Crystal; Space group; Case; Theory; Remark; Lowest principal value of the saddle's elastic dipole less the ground state's orientation average (positive if it expands the crystal) [eV]; Middle principal value of the saddle's elastic dipole less the ground state's orientation average (positive if it expands the crystal) [eV]; Highest principal value of the saddle's elastic dipole less the ground state's orientation average (positive if it expands the crystal) [eV]
bixbyite In2O3; Ia-3; S migration by the vacancy mechanism, path: the lowest for long-range travel, on O's site, paired with a vacancy of O, charge +2; HSE; "a rival form or path lies close; not checked against measurements"; 3.0; 8.5; 17.4
β-trisilicon tetranitride; -; vacancy-mediated P diffusion on the N sublattice, path: the lowest for long-range travel along one line, charge +1; HSE; "a rival form or path lies close; not checked against measurements"; -7.3; 3.6; 13.4
B1 magnesium monoxide; -; interstitial Ag diffusion, path: the lowest for long-range travel, charge +1; HSE; "a rival form or path lies close; not checked against measurements"; -18.2; 6.6; 11.0
diamond-cubic germanium; -; interstitial S diffusion, path: the lowest for long-range travel, charge 0; r²SCAN; this method missed its lab check; -2.5; -0.1; 8.8
MnP-type NiSi; Pnma; Ru migration by the vacancy mechanism, path: the lowest for long-range travel along one line, on Ni's site, paired with a vacancy of Ni; GGA-PBEsol; "a rival form or path lies close; not checked against measurements"; 0.1; 2.8; 6.0
C54-titanium disilicide; -; vacancy-mediated Ga diffusion on the Ti sublattice, path: the lowest for long-range travel along one line; RPBE; not checked against measurements; 2.4; 12.4; 16.0
body-centered cubic wolfram; -; interstitial C diffusion, path: the lowest for long-range travel; GGA-PBEsol; this method missed its lab check; -8.1; 7.7; 7.7
wurtzite aluminium nitride; P6_3mc; interstitial He diffusion, path: the lowest for long-range travel along one line, charge 0; GGA-PBEsol; not checked against measurements; -2.5; 5.5; 5.5